Calculations on an isolated sheet of TaS2 (tantalum disulfide) with optB88-vdW yield a density of electronic states g(E) within roughly 0.2 eV on either side of the Fermi level of 0.801 states/eV per atom.